First-principles data

Formula, Space group, Method, Bulk modulus [GPa]
hexagonal Na3LiB4C4, #187, PBEsol, 143